Simulation summary

Q: What does DD-PBE0 give for an O vacancy holding one H in amorphous InGaZnO4 (cooled at 3 K/ps) (mean over sites) (remark: a learned potential made the glass; not checked against measurements; leaves out sites that trap nothing, so probably too deep for the whole film; some of its traps are shallow in r2SCAN, and may ionise in a larger cell)?
A: The (+1/-1) transition level below the conduction band is -0.35 eV and the trap depth below E_C of the (+1/-1) level, after any downhill migration hop in each charge state is -0.46 eV.